{"formula": "tetragonal intermetallic Ta2NbIn", "sg": "P4/mmm", "xc": "r²SCAN", "indium 5p occupation number per atom": 2.4, "normalized first moment of the occupied In 5p projected density of states about EF [eV]": -3.06}